With r2SCAN+rVV10, we obtain for LaCdAsSe (Pmmn) a net magnetization of 0.00 μ_B/atom. Calculations on half-Heusler ThPtSn with DFT-r2SCAN yield a net magnetization of 0.00 μ_B/atom. Calculations on Co6GeSi (P-3m1) with DFT-r2SCAN yield a net magnetization of 1.04 μ_B/atom. With r2SCAN+rVV10, we obtain for BaSiTeO6 (P312) a net magnetization of 0.00 μ_B/atom. Calculations on TiO(SO4) (C2/c) with DFT-r2SCAN yield a net magnetization of 0.00 μ_B/atom. With DFT-r2SCAN, we obtain for In2Si2O7 (P2_1/c) a net magnetization of 0.00 μ_B/atom. Calculations on Y8C3N (R-3m) with r2SCAN+rVV10 yield a net magnetization of 0.11 μ_B/atom. Calculations on CaAl2S4 (R-3m) with rev-vdW-DF2 yield a net magnetization of 0.00 μ_B/atom. Calculations on KMg3In5Te12 (P1) with r2SCAN+rVV10 yield a net magnetization of 0.00 μ_B/atom. With vdW-DF3-opt2, we obtain for AsP6 (P2) a net magnetization of 0.00 μ_B/atom. Calculations on Al2Hf2O7 (Fd-3m) with DFT-PBEsol yield a net magnetization of 0.00 μ_B/atom. Calculations on LiAgGa2O4 (P6_3/mmc) with DFT-r2SCAN yield a net magnetization of 0.00 μ_B/atom. Calculations on Ni4B3 (P2_1/c) with DFT-r2SCAN yield a net magnetization of 0.00 μ_B/atom. With r2SCAN+rVV10, we obtain for CsCuHfSe3 (Pnma) a net magnetization of 0.00 μ_B/atom. Calculations on C15 CaIr2 (Fd-3m) with DFT-r2SCAN yield a net magnetization of 0.15 μ_B/atom. With optB86b-vdW, we obtain for HgMoTe2 (P-6m2) a net magnetization of 0.00 μ_B/atom. With r2SCANh, we obtain for Ag15BiAl16Se24S8 (P1) a net magnetization of 0.00 μ_B/atom. Calculations on RbSiF5 (P2_1/c) with r2SCAN+rVV10 yield a net magnetization of 0.00 μ_B/atom. With r2SCAN+rVV10, we obtain for Pb26BeS27 (Imm2) a net magnetization of 0.00 μ_B/atom. Calculations on Ca5Zn12GaSb12 (P-31m) with HSEsol yield a net magnetization of 0.00 μ_B/atom. Calculations on CeHf7O16 (P1) with DFT-r2SCAN yield a net magnetization of 0.00 μ_B/atom. With r2SCAN+rVV10, we obtain for Ni12GaTe20Cl3 (C2/m) a net magnetization of 0.00 μ_B/atom. With r2SCAN+rVV10, we obtain for SiOS3 (P1) a net magnetization of 0.00 μ_B/atom. With r2SCAN+rVV10, we obtain for ordered Cs0.5Na0.5SrRu3As3 (P4mm) a net magnetization of 0.00 μ_B/atom. Calculations on KTi4GeO2Te2 (P4/mmm) with DFT-r2SCAN yield a net magnetization of 0.00 μ_B/atom. Calculations on La4Sc4PS10Cl (P1) with DFT-r2SCAN yield a net magnetization of 0.00 μ_B/atom. With r2SCAN+rVV10, we obtain for Rb2MgS2 (Ibam) a net magnetization of 0.00 μ_B/atom. Calculations on TaNTe (P4/nmm) with DFT-r2SCAN yield a net magnetization of 0.00 μ_B/atom. With DFT-r2SCAN, we obtain for Sr2Ca7N6 (Cm) a net magnetization of 0.00 μ_B/atom. With r2SCAN+rVV10, we obtain for KPtCu (P4/nmm) a net magnetization of 0.00 μ_B/atom. Calculations on Cd16Ge15As32Te (P-4) with HSEsol yield a net magnetization of 0.00 μ_B/atom. Calculations on Ca2MoO4 (Pbam) with DFT-HSE06 (remark: the magnetic order is undecided) yield a net magnetization of 0.29 μ_B/atom.